According to MACE-MPA-0 (machine-learned potential), NaCa4Ta3O12 [Im-3m] (remark: without LO-TO splitting) has a highest optical phonon frequency at Γ of 870 cm^-1.
According to rev-vdW-DF2, CrPTe3 [C2/m, monoclinic] has an electronic DOS in a window of about ±0.2 eV centered on the Fermi energy of 0.364 states/eV per atom, a degree of spin polarisation around EF of -3.21 % and a maximum atom-resolved spin moment of 2.810 μB.
At the GGA-PBEsol level, AlNi [C2/m] (+3% biaxial strain in the (001) plane) shows a calculated E_gap of 0.00 eV. In the lab, unstrained AlNi (CsCl structure, Pm-3m) shows a band gap of 0 eV (metallic, no gap).
According to RPA@r2SCAN, hexagonal Ni2In [P63/mmc] has an enthalpy of formation of -0.04 eV per atom.